Computed values

Formula; Symmetry; System; Method; Remark; Defect formation enthalpy ΔHf [eV]
Ge3SSn3Te5; #1; neutral antisite S on the Sn sublattice (next to 2 S and 4 Te), pure-element reservoirs, 24-atom supercell; AM05; doubtful: it includes the strain energy of another functional's geometry; 1.36